DFT results

- Sb$_{2}$S$_{3}$ (P2$_{1}$/m): r2SCAN+D4 harmonic average of the effective mass of holes over crystal directions 0.280 mₑ, median of the optical transition energies 3.105 eV
- CsB$_{3}$S$_{5}$ (P1), [100] axis strained by +3%, remaining dimensions unchanged: DFT-r2SCAN harmonic average of the effective mass of holes over crystal directions 2.301 mₑ, strain energy 3.912 meV per atom, tension-positive uniaxial stress 1.814 GPa
- ThSnS$_{3}$ (P2$_{1}$/m): MS1 harmonic average of the effective mass of holes over crystal directions 0.719 mₑ
- Na$_{2}$LiWO$_{3}$H$_{3}$ (R3): DFT-r2SCAN (remark: doubtful) harmonic average of the effective mass of holes over crystal directions 8.806 mₑ
- beta-PbO (Pbcm), at 3 GPa: DFT (LDA) harmonic average of the effective mass of holes over crystal directions 1.890 mₑ
- La$_{2}$S$_{2}$HF (P-6m2), keeping the La$_{2}$Se$_{2}$HF lattice: rSCAN harmonic average of the effective mass of holes over crystal directions 1.101 mₑ
- CH$_{6}$F$_{6}$N$_{3}$As (R-3m): rVV10 (remark: doubtful) harmonic average of the effective mass of holes over crystal directions 5.917 mₑ
- δ-VPO$_{5}$, under uniaxial strain of +1% in the [001] direction: DFT-PBEsol harmonic average of the effective mass of holes over crystal directions 4.089 mₑ, strain energy 0.673 meV per atom, tension-positive uniaxial stress 1.659 GPa
- Be$_{3}$HgZn$_{3}$Te$_{7}$ (R3m): DFT-PBEsol harmonic average of the effective mass of holes over crystal directions 0.329 mₑ
- CSe$_{2}$ (P4$_{2}$/mnm), under an applied pressure of 1 GPa: GLLB-SC (remark: doubtful) harmonic average of the effective mass of holes over crystal directions 0.810 mₑ
- C$_{2}$N$_{2}$Se$_{3}$ (Pnma): r2SCAN+D3(BJ) harmonic average of the effective mass of holes over crystal directions 1.349 mₑ
- hexagonal Ge$_{2}$Bi$_{2}$Te$_{5}$, -2.4% equibiaxial strain in (0001): DFT-PBEsol harmonic average of the effective mass of holes over crystal directions 0.161 mₑ
- Mg$_{2}$ZnHgSSe$_{3}$ (Pm), under an applied pressure of 1 GPa: LMBJ harmonic average of the effective mass of holes over crystal directions 0.496 mₑ
- Pb$_{2}$Cd$_{2}$SnSe$_{5}$ (P-1), under an applied pressure of 4 GPa: DFT-r2SCAN harmonic average of the effective mass of holes over crystal directions 0.325 mₑ
- CsPbIBr$_{2}$ (Cmc2$_{1}$): optPBE-vdW (remark: doubtful) harmonic average of the effective mass of holes over crystal directions 0.955 mₑ
- Al$_{3}$GaGe$_{4}$Se$_{4}$ (C2/m): r2SCAN+D3(BJ) harmonic average of the effective mass of holes over crystal directions 0.194 mₑ, total-energy difference E − E(ordered Pm) -0.772 meV per atom